Computed values

Compound	Space group	Case	Method	Computed band gap [eV]
Nb7S3	#12	without spin polarization	r2SCAN meta-GGA	0.00